DFT results

* bare W(110), reaction HfCl4 → HfCl3* + Cl* at a full inhibitor layer of 1,3-diisopropylimidazol-2-ylidene (bound by IiPr → C9H15N2* + ½ H2; 1.3 per nm²), less one molecule per cell,, 1.48 nm² cell: rev-vdW-DF2//r2SCAN+rVV10 (remark: not checked against measurements; from a constrained structure, not a true saddle) apparent barrier (transition state vs. separated reactants) -2.45 eV, activation barrier relative to the adsorbed state 0.45 eV, shift of the transition-state energy by the inhibitor, inhibited less uninhibited surface, each at its best site 0.17 eV
* clean Ru(0001), reaction HfCl4 → HfCl3* + Cl* at a full inhibitor layer of C6H6 (bound by C6H6 → C6H6*; 2.5 per nm²), slab cell with a surface area of 1.57 nm²: r2SCAN+rVV10 (remark: not checked against measurements; the inhibitors move aside, over an unknown barrier) apparent barrier (transition state vs. separated reactants) 0.06 eV, activation barrier relative to the adsorbed state 0.64 eV, shift of the transition-state energy by the inhibitor, inhibited less uninhibited surface, each at its best site 2.88 eV, reaction energy from the separated reactants to the adsorbed products -0.47 eV
* a-HfO₂ slab with 6.7 surface OH per nm², reaction O-H* + Ru(EtCp)2 → O-Ru(EtCp)* + EtCpH (Ru(EtCp)2 = bis(ethylcyclopentadienyl)ruthenium) at a full inhibitor layer of trimethoxy(propyl)silane (bound by Si(nPr)(OMe)3 + H* → SiC5H13O2* + CH4O; 2.5 per nm²), slab cell with a surface area of 1.19 nm²: optB88-vdW//r2SCAN+rVV10 (remark: not checked against measurements; from a constrained structure, not a true saddle; one patch of a glass that a learned potential made) apparent barrier (transition state vs. separated reactants) 3.47 eV, activation barrier relative to the adsorbed state 4.44 eV, shift of the transition-state energy by the inhibitor, inhibited less uninhibited surface, each at its best site 3.07 eV
* methylated amorphous SiO2 (a model of SiOCH), with 2.8 Si-CH3 and 1.4 OH per nm², reaction O-[C3H9Si]* + Ru(EtCp)2 → O-Ru(EtCp)* + [C3H9Si]EtCp (Ru(EtCp)2 = bis(ethylcyclopentadienyl)ruthenium) at a full inhibitor layer of (diethylamino)trimethylsilane (bound by SiMe3(NEt2) + H* → SiC3H9* + C4H11N; 0.7 per nm²), 1.45 nm² cell: r2SCAN+rVV10 (remark: not checked against measurements; from a constrained structure, not a true saddle; one patch of a glass that a learned potential made; the slab may have a lower form) apparent barrier (transition state vs. separated reactants) 3.63 eV, activation barrier relative to the adsorbed state 4.38 eV
* amorphous Si₃N₄ surface with 4.3 NH₂ nm⁻² and 4.3 NH nm⁻², reaction [CHO2]* + Ru(EtCp)2 → EtCp* + [CHO2]Ru(EtCp) (Ru(EtCp)2 = bis(ethylcyclopentadienyl)ruthenium) at a full inhibitor layer of HCOOH (bound by HCOOH + NH2* → CHO2* + NH3; 4.3 per nm²), slab cell with a surface area of 1.16 nm²: rev-vdW-DF2//r2SCAN+rVV10 (remark: not checked against measurements; a higher saddle may lie on the way; from a constrained structure, not a true saddle; its edge-sharing tetrahedra may be unusually reactive; one patch of a glass that a learned potential made; the slab has a lower form) apparent barrier (transition state vs. separated reactants) 3.18 eV, activation barrier relative to the adsorbed state 4.16 eV
* a-InGaZnO₄ slab with 6.9 surface OH per nm², reaction O-[C3H9Si]* + Ru(EtCp)2 → O-Ru(EtCp)* + [C3H9Si]EtCp (Ru(EtCp)2 = bis(ethylcyclopentadienyl)ruthenium) at a full inhibitor layer of (dimethylamino)trimethylsilane (bound by SiMe3(NMe2) + H* → SiC3H9* + C2H7N; 3.4 per nm²), slab cell with a surface area of 1.16 nm²: rev-vdW-DF2//r2SCAN+rVV10 (remark: not checked against measurements; from a constrained structure, not a true saddle; one patch of a glass that a learned potential made; the slab has a lower form) apparent barrier (transition state vs. separated reactants) 5.51 eV
* a-Al₂O₃ slab with 7.2 surface OH per nm², reaction O-H* + MoCl5 → O-MoCl4* + HCl at a full inhibitor layer of phenol (bound by phenol + OH* → C6H5O* + H2O; 3.6 per nm²), less one molecule per cell,, slab cell with a surface area of 1.11 nm²: optB88-vdW//r2SCAN+rVV10 (remark: not checked against measurements; one patch of a glass that a learned potential made; the slab has a lower form) apparent barrier (transition state vs. separated reactants) -0.46 eV, activation barrier relative to the adsorbed state 0.96 eV, shift of the transition-state energy by the inhibitor, inhibited less uninhibited surface, each at its best site 0.76 eV, reaction energy from the separated reactants to the adsorbed products -1.00 eV, E(separated products) − E(separated reactants) -0.80 eV
* clean Mo(110), reaction GaMe3 → C3H8Ga* + H* (by C-H scission; GaMe3 = trimethylgallium), slab cell with a surface area of 1.12 nm²: r2SCAN+rVV10 (remark: this method missed its lab check on barriers) apparent barrier (transition state vs. separated reactants) -1.50 eV